| Compound | Space group | System | Functional | Remark | Formation enthalpy [eV/atom] |
|---|---|---|---|---|---|
| Ba5Bi2O2 | P4/mmm, no. 123 | - | SevenNet-0 (machine-learned potential) | - | -1.69 |
| BiMn2Sb | R-3m, no. 166 | - | HSE06 | - | -0.11 |
| Nb4VCo5 | P4/mmm | - | RPA@r2SCAN | - | -0.03 |
| Fe3Mn4Ni | P-4m2, no. 115 | - | PBEsol | doubtful | -0.06 |
| C2N2S4 | P2_1/c, no. 14 | - | r2SCAN+D3(BJ) | doubtful: it includes the strain energy of another functional's geometry | 0.32 |
| AsS2SeTl3 | Cm, no. 8 | - | r2SCAN | doubtful: it includes the strain energy of another functional's geometry | -0.39 |
| GeO4Ti | P-4m2, no. 115 | - | PBEsol | - | -2.30 |
| Sc3MnPd4 | P4/mmm | - | PBEsol | - | -0.56 |
| At6Rb2Te | I4/m, no. 87 | - | PBEsol | - | -0.83 |
| Pb2S4SeZn3 | I-4m2, no. 119 | - | r2SCAN | - | -0.69 |
| Cs2RbFeF6 | I4/m | spins ferromagnetic | LDA | doubtful: it includes the strain energy of another functional's geometry | -2.76 |
| Co2Ga2Lu | I4/mmm, no. 139 | - | PBEsol | - | -0.38 |
| Cr5V | Cmmm, no. 65 | - | WC | doubtful: it includes the strain energy of another functional's geometry | -0.03 |
| In2AuSb | Amm2 | - | PET-OMat-S (machine-learned potential) | doubtful: it relaxed to a cell whose proportions differ from the given one's by over 8% | -0.12 |
| Ag6Cu | R-3, no. 148 | - | r2SCAN+rVV10 | - | 0.06 |
| BiSbTe2O7 | C2/c | - | MACE-MPA-0 (machine-learned potential) | - | -1.30 |